Calculated properties

free-standing TiO2(100) thin film (rutile, P42/mnm, 5 cation layers), clean surface | HSE06 on r2SCAN+rVV10 geometries (remark: not checked against measurements; these methods wrongly put other TiO2 phases below rutile) | excess energy over the rutile-type (P42/mnm) bulk crystal 270.1 meV per cation